crystal; space group; theory; mean altermagnetic splitting [eV]; largest altermagnetic splitting [eV]; spin polarisation of a current along its best direction [%]
ScMnAl; #91; r²SCAN; 0.137; 0.62; 22